DFT results

We ran r2SCAN+rVV10 on the band of the Si-O stretch of O bonded to Si and Sn (mixed with the Sn-O stretch of O bonded to Si and Sn; one mode per cell) at the reacting site before the step Sn-O-H* + HfCl4 → Sn-O-HfCl3* + HCl (earlier: SnCl4 binds at O-H and loses Cl as HCl, then H2O replaces the grafted group's Cl with OH, releasing HCl (three times)) on α-cristobalite SiO2(101) surface with 4.9 single silanol groups per nm² (1.6 nm² cell) and found that its mean length of the stretching bonds is 1.606 Å, its Cartesian force constant between the bond's two atoms (along the bond) is 28.2 eV/Å² and its share of the named motion in the band is 64 %.